Simulation summary

| formula | space group | system | theory | remark | result |
|---|---|---|---|---|---|
| Rh2AlB2 | Cmmm | - | r2SCAN meta-GGA | - | density 7.95 g/cm³; energy above competing phases 294 meV/atom; cohesive energy 5.72 eV/atom; states at Fermi level 0.37 per eV per atom |
| La3InSe6 | P2_12_12, no. 18 | - | r2SCAN meta-GGA | - | magnetic moment 0.00 μB/atom |
| RbZnSb | P6_3/mmc, no. 194 | (0001) face | DD-RSH-CAM, as a correction to r2SCAN+rVV10 | about 2.4 eV more on a face of like energy | ionisation energy by DD-RSH-CAM 1.43 eV; electron affinity by DD-RSH-CAM -0.04 eV |
| WOs5Al7 | I4mm, no. 107 | - | r2SCAN meta-GGA | - | density 12.19 g/cm³; energy above competing phases 50 meV/atom; cohesive energy 6.15 eV/atom; states at Fermi level 0.21 per eV per atom |
| Ca3MgO4 | Pm-3m | - | r2SCAN meta-GGA | - | volume 12.9 Å³/atom |
| Fe6RuRh | Pmma, no. 51 | (114) face, slab: large | RPBE | - | adsorption energy of N by RPBE -0.79 eV; adsorption energy of O by RPBE -0.56 eV; adsorption energy of N less that of O by RPBE -0.22 eV |
| Pt2CuB2 | P-3m1, no. 164 | - | r2SCAN meta-GGA | - | formation energy -0.07 eV/atom |
| RbScAl4CSe6 | F-43m, no. 216 | - | evGW0 from r2SCAN | - | least direct gap by evGW0 3.45 eV |
| MgS | F-43m | - | r2SCAN, without spin-orbit coupling, over all directions | - | electron effective mass 0.29 m_e |
| TbFeSi2 | P2_1/m, no. 11 | - | r2SCAN meta-GGA | 4f moments left out | largest atomic moment 0.94 μB; magnetisation 0.00 T; size of the spin polarisation at Fermi level 0.00 %; lead of parallel spins over the best other order -6 meV per magnetic atom |
| LiTiIO6 | R-3, no. 148 | - | r2SCAN+rVV10 | - | volume 11.8 Å³/atom |
| HfZrFe2Ru2Si2 | P-4m2 | (112) surface, no spin | r2SCAN meta-GGA | - | surface energy 2.35 J/m2 |
| Cu3Au-type HfIr3 | - | - | r2SCAN, from the Fermi surface | - | mean plasma frequency 5.95 eV |
| Hf2RePt | Fm-3m, no. 225 | (211) face | r2SCAN meta-GGA | - | surface energy 2.36 J/m2 |
| CsSi3P2 | C2/m | - | r2SCAN+rVV10 | - | density 3.18 g/cm³; energy above competing phases 32 meV/atom; cohesive energy 4.05 eV/atom |
| HfPt5Be | P4/mmm, no. 123 | - | r2SCAN meta-GGA | - | mean energy of a set of vacancies 1.52 eV |